Simulation summary

crystal & system & method & remark & lattice constant a [Å] & lattice constant c [Å] \\
\hline
Sc-doped layered hexagonal AlN (8.33% of cation sites, layers held flat) & zero stress, one Al$_{44}$Sc$_{4}$N$_{48}$ special quasirandom structure (SQS) & r2SCAN+rVV10 & - & 3.326 & 4.168 \\
Sb-doped layered hexagonal GaN (8.33% of cation sites, layers held flat) & zero stress, one Ga$_{44}$Sb$_{4}$N$_{48}$ special quasirandom structure (SQS) & LDA & not checked against measurements & 3.345 & 4.688 \\